[LDA on r2SCAN+rVV10 geometries] polar o-phase (Pca21) Hf0.5Zr0.5O2 (100) film with 6 layers of metal ions and vacuum on both sides, P along c, Hf/Zr alternating planes, 1×2, bare, 1×Ca_Hf and 1×V_O per 51 Å² cell, dopants in cation layer 2 from the undoped film's lower-vacuum-level face (remark: the same calculation in r2SCAN+rVV10 missed its lab check; includes a move of the O vacancy to the surface; the doped film is only metastable with the dopants in the middle; includes a rearrangement of a face with the dopants in the middle): segregation energy from the film's middle (negative if favorable) = -0.776 eV per Ca
[PBEsol on r2SCAN+rVV10 geometries] polar o-phase (Pca21) ZrO2 (001) film with 6 layers of metal ions and vacuum on both sides, polar axis along c, 1×2 supercell (53 Å²) with 2 OH⁻ adsorbed on the positive surface and 2 H⁺ on the negative surface, 1 Ca substituting for Zr and 1 oxygen vacancy, dopants in the outermost cation layer of the negative polar surface (remark: the same calculation in r2SCAN+rVV10 missed its lab check; includes a lasting rearrangement of the host; includes a rearrangement of a face with the dopants in the middle): segregation energy from the film's middle (negative if favorable) = -0.707 eV per Ca